Calculations on BaSr2BPO3 (P63mc) with r2SCAN meta-GGA yield a largest normal-mode wavenumber at the simulation cell's Brillouin-zone center of 1245 cm-1 and an alloy formation enthalpy from the P63/mmc parent compounds Sr3BPO3 and Ba3BPO3 of -2.264 meV atom⁻¹.
Calculations on orthorhombic RbTe (Pbam, orthorhombic) with r2SCAN meta-GGA yield a largest normal-mode wavenumber at the simulation cell's Brillouin-zone center of 164.6 cm-1.
Calculations on Nb3Bi (Pm-3n) with r2SCAN meta-GGA yield a largest normal-mode wavenumber at the simulation cell's Brillouin-zone center of 210.8 cm-1, a ν_VRH of 0.314, a speed of sound (longitudinal, polycrystalline) of 5.001 km/s, a transverse acoustic velocity vT in polycrystalline form of 2.602 km/s and a θD from elastic constants of 323.9 K.
Calculations on rhombohedral Sr2BiBr (R-3m, rhombohedral) with DFT (PBEsol) yield a largest normal-mode wavenumber at the simulation cell's Brillouin-zone center of 130.5 cm-1.
Calculations on monoclinic Zn4TeSeCl4 (C2/m, monoclinic) with r2SCAN+D3(BJ) (remark: doubtful: the cells may differ in a second way, such as a distortion that only some of them made, so their differences needn't come from the stated change) yield a largest normal-mode wavenumber at the simulation cell's Brillouin-zone center of 281.0 cm-1.
Calculations on monoclinic Mg2CdS3 (Cc, monoclinic) with r2SCAN meta-GGA yield a largest normal-mode wavenumber at the simulation cell's Brillouin-zone center of 348.8 cm-1 and an alloy formation enthalpy from the F-43m parent compounds CdS and MgS of -0.966 meV atom⁻¹.
Calculations on monoclinic SrLaF5 (C2/c, monoclinic) with SevenNet-l3i5 (machine-learned potential) yield a largest normal-mode wavenumber at the simulation cell's Brillouin-zone center of 408.1 cm-1.
With HSE06 hybrid DFT, we obtain for orthorhombic MgZnSiO4 (Cmc21, orthorhombic) a largest normal-mode wavenumber at the simulation cell's Brillouin-zone center of 866.5 cm-1.
Calculations on monoclinic HfH2S2 (C2/m, monoclinic) with HSE06+D3(BJ) (remark: doubtful: the cell may not be fully relaxed) yield a largest normal-mode wavenumber at the simulation cell's Brillouin-zone center of 4289 cm-1.
With MACE-MPA-0 (machine-learned potential), we obtain for tetragonal MnIr3 (P4/mmm, tetragonal) (remark: not the ground state) a largest normal-mode wavenumber at the simulation cell's Brillouin-zone center of 229.3 cm-1.
Calculations on monoclinic fergusonite LuNbO4 with DFT (PBEsol) yield a largest normal-mode wavenumber at the simulation cell's Brillouin-zone center of 799.7 cm-1.
Calculations on orthorhombic ordered KCuSe0.25S0.75 (Imm2, orthorhombic) with HSE06 hybrid DFT yield a largest normal-mode wavenumber at the simulation cell's Brillouin-zone center of 300.7 cm-1 and an alloy formation enthalpy from the P63/mmc parent compounds KCuSe and KCuS of 3.900 meV atom⁻¹.